With DFT (r2SCAN), we obtain for hexagonal Lu₅In₃ (P6₃/mcm) (remark: a lower, magnetic state may exist) an a of 8.826 Å and a c-axis length of 6.364 Å.
Calculations on the gas-phase reaction Co(MeCp)2 + H2O → Co(MeCp)(OH) + MeCpH with transition-state theory on ωB97M-V//PBE0-D3(BJ) (remark: not checked against measurements; a ground state's spin is unsure; the products need a change of spin; the barrier from the reactants' complex may be much higher) yield a log10 of the rate per molecule in s⁻¹ at a co-reactant partial pressure of 100 Pa and 200 °C of -10.3, a log10 of the rate per molecule in s⁻¹ at a co-reactant partial pressure of 100 Pa and 300 °C of -8.1 and a log10 of the rate per molecule in s⁻¹ at a co-reactant partial pressure of 100 Pa and 400 °C of -6.5.